DFT results

bare Ru(0001), (cyclopentadienyl)tris(dimethylamido)hafnium adsorbed on a full inhibitor layer of hexafluoroacetylacetone (enol) (bound by Hhfac → C5HO2F6* + ½ H2; 2.5 per nm²), 1.57 nm² cell by transition-state theory on optB88-vdW//r2SCAN+rVV10 (remark: not checked against measurements; with estimated vibrations) -> Arrhenius activation energy of molecular desorption at 250 °C 0.93 eV, 150 °C rate constant for desorption as the intact molecule, as log10(k/s⁻¹) 8.0, 250 °C rate constant for desorption as the intact molecule, as log10(k/s⁻¹) 10.1, 350 °C rate constant for desorption as the intact molecule, as log10(k/s⁻¹) 11.5
intermediate in the aqueous cleavage of the Si-H bond of Si(GeH3)(SiH3)2-H (a cluster model of SiGe) by F⁻, 3 further explicit waters, etchant at 1 mol/L, associative path; at this point: adduct by B3LYP-D4/C-PCM -> Si(central)–H(leaving) bond length 1.488 Å, Si-F bond length (entering group) 1.904 Å, angle θ between the newly formed bond and the bond to the leaving group (LG) 87 deg
a-SiO₂ slab with 4.1 surface OH per nm², reaction [C2H3O2]* + Ru(tmm)(CO)3 → [C2H3O2]Ru(tmm)(CO)2* + CO (Ru(tmm)(CO)3 = tricarbonyl(trimethylenemethane)ruthenium) at a full inhibitor layer of acetic acid (bound by AcOH + OH* → C2H3O2* + H2O; 3.4 per nm²), less one molecule per cell,, A = 1.45 nm², P = 10 Pa by transition-state theory on optB88-vdW//r2SCAN+rVV10 (remark: not checked against measurements; an unconfirmed saddle; one patch of a glass that a learned potential made; the slab has a lower form; with estimated vibrations) -> log10 of the forward rate constant from the adsorbed state (s⁻¹) at 250 °C -4.9
amorphous In-Ga oxide (In:Ga = 3:1), O atom (bonded to 2 In and 1 Ga at 1.82 to 2.10 Å), defect-free, quenched sample 2 by r2SCAN (remark: such values missed their lab check; a learned potential made the glass) -> ¹⁷O C_Q 4.67 MHz, asymmetry ηQ of the quadrupole coupling tensor 0.33
Si(110), with one H on each top Si atom, reaction Si-H* + PCl3 → Si-PCl2* + HCl, 1.25 nm² cell, gas at 10 Pa by transition-state theory on r2SCAN+rVV10 (remark: this method missed its lab check on sticking probabilities; with estimated vibrations) -> base-10 logarithm of the per-site net rate in s⁻¹ at 150 °C, assuming no competing reactions -20.0, base-10 logarithm of the per-site net rate in s⁻¹ at 250 °C, assuming no competing reactions -16.0, base-10 logarithm of the per-site net rate in s⁻¹ at 350 °C, assuming no competing reactions -13.3, base-10 logarithm of the per-site net rate in s⁻¹ at 450 °C, assuming no competing reactions -11.3
gas-phase reaction Si(nPr)Cl3 + H2O → SiCl3(OH) + C3H8 by transition-state theory on PBE0-D3(BJ) (remark: not checked against measurements; the barrier from the reactants' complex may be much higher) -> base-10 logarithm of the per-molecule reaction rate in s⁻¹ at 200 °C and p(co-reactant) = 100 Pa -18.0, base-10 logarithm of the per-molecule reaction rate in s⁻¹ at 300 °C and p(co-reactant) = 100 Pa -14.5, base-10 logarithm of the per-molecule reaction rate in s⁻¹ at 400 °C and p(co-reactant) = 100 Pa -12.0
the reaction RhCl(PF3)2* + Zn* → Rh(PF3)2* + ZnCl* on Rh(111) by optB88-vdW//rev-vdW-DF2 (remark: the same calculation in rev-vdW-DF2 missed its lab check; the saddle is only one stage's, and another may be higher; DFT didn't follow the whole path; the top lies below the separated reactants or products) -> activation energy relative to the separately adsorbed reactants 0.03 eV
gallium phosphide, O at the P position, charge 0, spin 1/2, about C3v symmetry, nucleus: O with 3 Ga at 2.00 Å, part of the defect, 2.9 Å from the atom with the most spin by HSE06 -> ¹⁷O hyperfine coupling (Axx + Ayy + Azz)/3 -183 MHz, axial component of the ¹⁷O hyperfine tensor, (A∥ − A_iso)/2 -6.97 MHz, e²qQ/h for ¹⁷O 6.73 MHz, asymmetry of the EFG tensor 0.00, spin density integrated over the atom's Voronoi cell 0.099 electrons, site-projected net spin of s character (PAW sphere) 0.020 electrons
ordinary Si-O bond in the near-interface region of a-SiO₂ on a-InGaZnO₄, model 2, 2.1 Å into the amorphous SiO2 from interface 1, total charge 0, reaction: Si-O + a free H atom → Si• + H-O by r2SCAN (remark: one path at one site in one model; an end point may not be fully relaxed; not checked against measurements) -> energy of the initial state relative to the neutral site alone and a free H atom -0.03 eV
bare Ge(100) in the p(2×2) buckled-dimer reconstruction, reaction GeCl4 → GeCl3* + Cl*, simulation cell cross-section 1.28 nm² by optB88-vdW//r2SCAN+rVV10 (remark: not checked against measurements) -> energy of the adsorbed products relative to the separated reactants -2.46 eV
gas-phase reaction HfCpCl3 + SiH(OSiH3)3 → HfHCpCl2 + SiCl(OSiH3)3, second reactant: a molecular model of a hydride; surface modeled: silica by PW6B95-D3(BJ)//ωB97X-D3(BJ) (remark: not checked against measurements) -> molar reaction enthalpy ΔrH at T = 298 K 90.5 kJ mol⁻¹
amorphous-phase Ga₂O₃, Ga atom (neighbours O at 1.84, 1.87 and 1.89 Å; nearest metal Ga at 3.01 Å; 1.67 Å from the defect) with the most spin in its sphere at an O vacancy (charge +1; the missing O was bonded to 3 Ga; nearest metals Ga at 1.7 Å, Ga at 2.1 Å, Ga at 2.4 Å, Ga at 3.2 Å and Ga at 3.4 Å) by r2SCAN (remark: not checked against measurements; a learned potential made the glass; this method's Ga and In couplings were 30 to 70% too small in two measured radicals; the isotropic part lacks core polarization; this form is never the stable one in HSE06) -> Fermi contact term of the ⁶⁹Ga nucleus 3626 MHz, smallest-magnitude principal component of the ⁶⁹Ga HFC tensor 3549 MHz, intermediate-magnitude principal value of the ⁶⁹Ga hyperfine tensor 3551 MHz, largest-magnitude principal value of the ⁶⁹Ga hyperfine tensor 3777 MHz
a-Ta₂O₅ slab with 4.7 surface OH per nm², MoO2Cl2 adsorbed on a full inhibitor layer of bis(dimethylamino)dimethylsilane (bound by SiMe2(NMe2)2 + H* → SiC4H12N* + C2H7N; 3.1 per nm²), simulation cell cross-section 1.27 nm² by r2SCAN+rVV10 (remark: not checked against measurements; one patch of a glass that a learned potential made; the slab has a lower form) -> adsorption energy for molecular (undissociated) adsorption, negative if favorable -0.93 eV
dissociation of adsorbed Ti(CH₃)F₃ into adsorbed TiF₃ and CH₃ on the Al-terminated Al₃Ti(110) surface by harmonic transition-state theory on RPBE//rev-vdW-DF2 -> log₁₀ of the forward rate constant kf (s⁻¹) at 200 °C 5.0, log₁₀ of the forward rate constant kf (s⁻¹) at 300 °C 6.6, log₁₀ of the forward rate constant kf (s⁻¹) at 400 °C 7.6, log10(k_rev/s⁻¹) at 300 °C, per site at unit coverages 8.8
gaseous 2,4-dimethyl-1,3-pentadiene (Hdmpd), C atom (bonded to 3 C; the lower in binding energy of 2 such), isolated molecule by RPBE ΔSCF on r2SCAN+rVV10 geometries -> C 1s BE (vs. E_vac, one-point calibration to experiment) 290.13 eV, C 1s BE shift from C with 4 bonded H neighbors in CH₄ vapor -0.71 eV
reactant complex of the gas-phase reaction Ru(cyclo[CHCHCHCHN])(EtCp) + Si(OH)(NH2)3 → Ru(cyclo[CHCHCHCHN])(OSi(NH2)3) + EtCpH, singlet; second reactant: a molecular model of a silanol on nitride; surface modeled: silicon nitride; EtCpH: 1-ethylcyclopentadiene by ωB97X-D3(BJ) -> H-C bond distance (bond that forms during the reaction) 3.12 Å, H-C Mayer bond order (bond formed by the reaction) 0.00
slab model of the orthorhombic Pca21 Hf₀.₅Zr₀.₅O₂ (001) surface (free-standing, 4 cation layers), polar axis: c, ordering: alternate Hf and Zr planes, cell area: 26 Å², adsorbed per face: 2 H₂O/cell, positive-to-negative face transfer: 1 H⁺/cell by HSE06 on r2SCAN+rVV10 geometries (remark: not checked against measurements; sensitive to the arrangement of H; the k-mesh can miss a band edge) -> electron affinity (EA) based on the bulk conduction band edge, on the face with positive polarisation charge 1.11 eV, χ (bulk CBM, P⁻ surface) 0.62 eV
clean Mo(110) surface, reaction Hf(NMe2)4 → Hf(NMe2)3* + NMe2* (Hf(NMe2)4 = tetrakis(dimethylamido)hafnium) at a full inhibitor layer of pyridine (bound by pyridine → C5H4N* + ½ H2; 4.6 per nm²), less one molecule per cell,, simulation cell cross-section 1.54 nm² by r2SCAN+rVV10 -> transition-state Hf–N distance (reacting atoms) 2.70 Å, transition-state N–Mo distance (reacting atoms) 2.20 Å
W (space group Im-3m), Ta on W's site by PBEsol (remark: this method missed its lab check) -> ΔEf at a hydrostatic volume change ΔV/V0 = -1.5% 47 meV, ΔEf at a hydrostatic volume change ΔV/V0 = +1.5% -47 meV, formation energy shift under -2% in-plane biaxial strain on (110) 72 meV, formation energy shift under +2% in-plane biaxial strain on (110) -75 meV, strain-induced shift in formation energy, uniaxial stress along [100], ε = -1% 15 meV, strain-induced shift in formation energy, uniaxial stress along [100], ε = +1% -13 meV
Co on Cu sites at the (211) twin boundary in θ-CuAl₂, solute concentration at the boundary of 1 atom/0.74 nm² by r2SCAN (remark: not checked against measurements) -> ΔE_seg for the lowest-energy segregation site, bulk CuAl₂ substitutional reference (negative = attractive) -0.32 eV
amorphous InGaZnO4 of low density (4.75 g/cm³), O atom (bonded to 3 In and 1 Ga; 3.91 Å from the defect) at interstitial H (charge -1; as a hydroxyl; nearest metals Ga at 2.4 Å, Zn at 2.6 Å, In at 2.8 Å, Zn at 3.3 Å and Zn at 3.4 Å) by HSE06 on r2SCAN geometries (remark: such values missed their lab check; a learned potential made the glass; metals trap two of the electrons, and in HSE06 such forms are almost never as stable as charge +1; includes a lasting rearrangement of the glass) -> ¹⁷O C_Q -4.24 MHz
CH3CH(CH3)NCCHN adsorbed on Al/Co-terminated CoAl(110) by rev-vdW-DF2 (remark: this method missed its lab check) -> formation energy relative to CH₄(g), NH₃(g) and H₂(g) 4.37 eV
SiO₂ on Si₀.₇₅Ge₀.₂₅(110) coherently strained to Si, Si dangling bond (backed by three Si, a centre of the Pb family) near the interface, 0.7 Å into the Si0.75Ge0.25 from interface 2, total charge +1, reaction: Si-H → bare Si + H in a nearby bond by r2SCAN + transition-state theory with a kT/h prefactor (remark: one path at one site in one model; an end point may not be fully relaxed; the same calculation in HSE06 missed its lab check) -> log10 of the ZPE-corrected reverse rate constant in s⁻¹ at 125 °C 6.0, log10 of the ZPE-corrected reverse rate constant in s⁻¹ at 400 °C 9.0
aluminum nitride, C at the N position complexed with a N vacancy, charge -1, spin 1/2, about Cs symmetry, nucleus: Al with 4 N at 1.87 to 1.89 Å, 5.95 Å from the atom with the most spin by r2SCAN on HSE06 geometries (remark: the isotropic part lacks core polarization) -> isotropic hyperfine parameter a for ²⁷Al 22.1 MHz, b(²⁷Al) = (A∥ − A_iso)/2 1.81 MHz
gas-phase dissociation CuCp(NCMe) → CuCp + MeCN, NCMe: acetonitrile by PBE0-D3(BJ)//ωB97X-D3(BJ) (remark: not checked against measurements) -> BDE(0 K) 1.57 eV
Sr-substituted m-phase HfO₂ (P21/c) with a Sr cation fraction of 3.12% and a compensating O-vacancy fraction of 1.56%, -3% biaxial strain relative to the polar phase's (001) plane, lowest-energy orientation for this phase, one Hf₃₁SrO₆₃ SQS cell by r2SCAN (remark: not checked against measurements) -> calculated band gap Eg (counting any defect levels) 4.48 eV
vitreous Si₃N₄, one Kr atom, deepest energy well in a single cell, centered 2.68 Å from the closest atom of the undisturbed matrix, with a closest contact of 2.77 Å between Kr and Si by rev-vdW-DF2 on r2SCAN+rVV10 geometries (remark: not checked against measurements; a learned potential made the glass) -> incorporation energy relative to the isolated gas species (negative if bound) 1.63 eV
boron arsenide (space group F4̄3m, cubic), Te replacing As at the coherent twin interface with (111) twin plane, rotation twin, q = +1 by r2SCAN (VASP) (remark: not checked against measurements; uncertain by about 0.005 eV from the potential step across the fault) -> dopant segregation energy at the site closest to the fault plane, taken from the side of the polar fault with the lower dopant energy, negative values meaning segregation is favored -0.034 eV
α-aluminum oxide, Cl at the O position complexed with an Al vacancy, charge -1, spin 1/2, about C1 symmetry, nucleus: Al with 6 O at 1.82 to 2.00 Å, 1.88 Å from the atom with the most spin by HSE06 (remark: the isotropic part lacks core polarization) -> isotropic hyperfine parameter a for ²⁷Al -18.6 MHz, b(²⁷Al) = (A∥ − A_iso)/2 1.36 MHz
Au on Pt's site beside a vacancy of Se in free-standing monolayer 1T-PtSe2 by r2SCAN+rVV10 -> stable defect charge q (EF = midgap) 0.00 e
shorted capacitor of wurtzite Al0.67Sc0.33N (0001) on Pt(111) and under Ti-ended TiN(111), 8 cation planes thick, ordered alloy with zigzag chains of the rarer cation, fcc Pt and rock-salt TiN strained to fit the film, abrupt single-domain model, polarized away from the top interface, planes counted from the interface that the polarization points away from by r2SCAN+rVV10 (remark: not checked against measurements; the top electrode is strained by up to 5.6%) -> cation–anion polar displacement along the film normal in cation plane 1 0.64 Å, cation–anion polar displacement along the film normal in cation plane 2 0.54 Å, cation–anion polar displacement along the film normal in cation plane 3 0.54 Å, cation–anion polar displacement along the film normal in cation plane 4 0.55 Å, cation–anion polar displacement along the film normal in cation plane 5 0.55 Å, cation–anion polar displacement along the film normal in cation plane 6 0.54 Å
Al(dmap)I adsorbed on Al/Ni-terminated NiAl(110), dmap: 1-dimethylamino-2-propoxide by rev-vdW-DF2 -> total net Bader charge summed over the adsorbate atoms 0.27 e, adsorption-induced work function change at a coverage of one adsorbate per 0.94 nm² -1.55 eV, upper end of the adsorbate's harmonic vibrational spectrum 3051 1/cm